Calculated properties

- clean Ru(0001), one impact of a neutral 15 eV Ar atom, incident along the normal, on a line that passes 0.77 Å from Ru at the top and 1.30 Å from Ru 2.0 Å below the top, slab at 0 K, depths below the host's highest atom, negative above it: r²SCAN molecular dynamics (remark: one trajectory, not a mean) kinetic energy of the projectile (at 64.8 fs) 6.31 eV, kinetic energy of the projectile (at 76.3 fs) 6.87 eV, kinetic energy of the projectile (at 87.5 fs) 7.04 eV, kinetic energy of the projectile (at 109.7 fs) 7.10 eV, kinetic energy of the projectile (at 120.8 fs) 7.09 eV